Calculated properties

HSE06 with spin-orbit coupling where it matters, over all directions gives CaSnO3 (R-3) an average electron effective mass of 0.39 m0.
r2SCAN gives hexagonal Zr₅InPb₃ (P6₃/mcm, hexagonal) a shear modulus of elasticity of 61 GPa and an elastic modulus (E) of 153 GPa.
Boltzmann equation in r2SCAN, with Mg's mass set to 50.9 predicts that Mg2VO3 (P-3m1) (temperature: 300, mass of: Mg, mass: 50.9) (remark: without scattering by spins) has a κ_l,b (300 K, BTE, r2SCAN, mass substitution on one element) of 20.78 W/m·K and a r²SCAN Boltzmann transport lattice thermal conductivity κ_lat along c at 300 K with an artificial mass for one element of 25.04 W/m·K.
r2SCAN predicts that CaPtZn2 (Pnma) has a cell volume per atom of 19.0 Å³/atom.
BSE on r2SCAN predicts that tetragonal CuAlGeS₄ (I4̄, tetragonal) has a X-ray linear dichroism (XLD) at the sulfur K edge of 0.06 Mb and an E_CBM − E_peak for the first S K-edge XANES peak (BSE) of 1.2 eV.
r2SCAN predicts that the (100) surface of Ga2Al4O8(O2) (Pnnm) has an E_vac − E_VBM of 7.37 eV.
r2SCAN+rVV10 predicts that trigonal Bi₈Se₇ (P3̄m1, trigonal) has a total magnetic moment per atom of 0.00 μ_B/atom.
r2SCAN+rVV10 gives the (101) facet of orthorhombic CuCdGaS₃ (C222₁, orthorhombic) a surface energy per unit area of 0.64 J/m2.
r2SCAN predicts that rhombohedral ordered ZnSe₀.₂₅S₀.₇₅ (R3m, rhombohedral) has a shear modulus of elasticity of 34 GPa and an elastic modulus (E) of 89 GPa.
r2SCAN+U gives orthorhombic MgFeO(BO₃) (Pnma, orthorhombic) a bulk modulus of 156 GPa.
HSE06 gives hexagonal KZnAs (P6̄m2, hexagonal) a calculated min. direct gap of 1.17 eV.
Meep, on r2SCAN predicts that tetragonal Mn₂Pt₉Sb (P4/mmm, tetragonal) (gap: HSE06, wavelength: 248, period: 100, width: 30, height: 150) has a wire-grid polarizer extinction ratio at 248 nm of 22.3 dB and a transmittance of the wire-grid polariser at a wavelength of 248 nm of 46 %.